Calculated properties

C7H9N3O4 (P-1) was studied in HSE, where its computed band gap equals 2.8 eV.
Within r²SCAN, AlW2V (Ama2, orthorhombic) is found to have a states at Fermi level with spin-orbit coupling of 0.39 per eV per atom and a cohesive energy with spin-orbit coupling of 6.01 eV/atom.
Ca8Mg2Pd (C2/m) was studied in r²SCAN, where its volume equals 34 Å³ per atom.
Within r2SCAN+rVV10, the 237Np Mössbauer spectrum of NpBi2Na3Te6 (C2/m, monoclinic) is found to have an isomer shift against NpAl2 (Np) of 23 mm/s.
Ga6CuPd2 (P-3m1, trigonal) was studied in r²SCAN, where its electrons per atom (filled shells, Ga 4p) equals 2.0 and its band centre from the Fermi level (filled shells, Ga 4p) equals -3.65 eV.
Within r²SCAN, PdCs3Cl5 (P4/mbm, tetragonal) is found to have a r2SCAN gap without the coupling of 2.20 eV.
Within r2SCAN+rVV10 shifted to the HSE06 gap, NpGaBr4 (Imma, orthorhombic) is found to have an onset of direct absorption at 1 per μm of 3.17 eV, a computed onset above band gap of 0.20 eV, an onset of direct absorption at 10 per μm of 3.25 eV, a direct absorption at 589 nm of 0.00 per μm and an efficiency of an ideal solar cell 0.5 μm thick by direct absorption of 3.0 %.
Zn3Zr3C (Fd-3m, cubic) was studied in r²SCAN, where its mean Bader basin volume (Zr) equals 15.1 Å³, its mean Bader basin volume (Zn) equals 17.7 Å³ and its mean Bader basin volume (C) equals 14.8 Å³.
NbHfSc (P4/nmm, tetragonal) was studied in r²SCAN, where its states at Fermi level with spin-orbit coupling equals 0.94 per eV per atom and its cohesive energy with spin-orbit coupling equals 5.39 eV/atom.
Within r²SCAN, TiAlTlO4 (Imm2, orthorhombic) is found to have an electrons per atom (filled shells, Tl 6s) of 1.9, a band centre from the valence band top (filled shells, Tl 6s) of -2.79 eV, an electrons per atom (filled shells, Tl 6p) of 0.5, a band centre from the valence band top (filled shells, Tl 6p) of -2.18 eV, an electrons per atom (filled shells, Al 3p) of 0.7 and a band centre from the valence band top (filled shells, Al 3p) of -3.09 eV.
ordered GaSe0.5S0.5 (P-3m1, trigonal) was studied in r2SCAN+rVV10, where its shear modulus equals 21.3 GPa, its Young's modulus equals 52.9 GPa, its Poisson ratio equals 0.24, its density equals 4.51 g/cm³, its hydrostatic bulk modulus equals 28.3 GPa and its universal anisotropy index equals 3.5.
Within r²SCAN, Cu4Yb3Si4 (Immm, orthorhombic) is found to have a volume of 16 Å³ per atom.
Within r²SCAN, YYbGe2O7 (C2, monoclinic) is found to have a volume of 14 Å³ per atom.
Within r2SCAN+SOC, Hg2MgS3 (Imm2, orthorhombic) is found to have a valence spin splitting of 15 meV, a valence spin splitting coefficient α of 0.62 eV Å, a conduction spin splitting of 0.00 meV and a conduction spin splitting coefficient α of 0.14 eV Å.
Within r²SCAN, GaSc2YO (P4/mmm, tetragonal) is found to have a reflectance (450 nm) of 54 %, a reflectance (550 nm) of 54 %, a reflectance (633 nm) of 59 % and a reflectance (650 nm) of 59 %.
TiSrSi3O9 (P-6c2, hexagonal) was studied in r2SCAN shifted to the HSE06 gap, where its onset of direct absorption at 1 per μm equals 5.08 eV, its computed onset above band gap equals 0.06 eV, its onset of direct absorption at 10 per μm equals 5.32 eV, its direct absorption at 589 nm equals 0.00 per μm and its efficiency of an ideal solar cell 0.5 μm thick by direct absorption equals 0.0 %.
Pt2IrRuLa6 (R3, rhombohedral) was studied in r²SCAN, where its permittivity at 633 nm (ε1) equals 0.76 and its permittivity at 633 nm (ε2) equals 17.
Within r²SCAN, GaCo3 (Pmmn, orthorhombic) is found to have a states at the Fermi level per eV per atom of its element (Co 3d) of 0.77, a states at the Fermi level per eV per atom of its element (Ga 4s) of 0.052 and a states at the Fermi level per eV per atom of its element (Ga 4p) of 0.23.
Within r²SCAN, HfCr2 (Cmcm) is found to have an energy of formation of 0.1 eV per atom.
Within HSE, InRb5I6 (C2/m, monoclinic) is found to have a computed band gap of 4.1 eV.
Ga7Cu2Y3 (R-3m, rhombohedral) was studied in r²SCAN, where its reflectance (450 nm) equals 62 %, its reflectance (550 nm) equals 60 %, its reflectance (633 nm) equals 61 % and its reflectance (650 nm) equals 61 %.
ZnSe (P42/mnm, tetragonal) was studied in r²SCAN, where its energy of formation equals -0.8 eV per atom. When ZnSe (F-43m) is measured, the formation enthalpy is -163 kJ/mol, or -0.8447 eV/atom (298 K).
Within r²SCAN, Cu5Pd6Mg (Immm, orthorhombic) is found to have an interband ε2 (3 eV) of 9.5 and an interband ε2 (5 eV) of 5.8.
Within r²SCAN, Pt2Ba2Ge (C2/c, monoclinic) is found to have a resistivity times mean free path along worst axis of 62.5 ×10⁻¹⁶ Ω m².